Computed values

substitutional Co at the Al site of the Σ5 (310)[001] symmetric tilt grain boundary in CsCl-type RhAl, one solute atom per 0.84 nm² | GGA-PBEsol (remark: not checked against measurements) | segregation energy from a substitutional site in bulk RhAl (negative if bound) (most stable site) -0.32 eV